{"compound": "CH2CH2OH adsorbed on CH2CHCHCH2-precovered Mo(110) with 1.8 CH2CHCHCH2 per nm²", "system": "slab area 1.12 × 10⁻¹⁴ cm² per cell", "method": "rev-vdW-DF2", "remark": "the layer has a lower arrangement that the search missed", "d_min(C–Mo), adsorbate C to surface Mo [Å]": 2.32, "d_min(H–Mo), adsorbate H to surface Mo [Å]": 2.15, "d_min(O–Mo), adsorbate O to surface Mo [Å]": 2.34, "longest carbon-hydrogen bond length in the adsorbate [Å]": 1.13, "d(C–C) in the adsorbate [Å]": 1.50, "d(C–O) in the adsorbate [Å]": 1.50}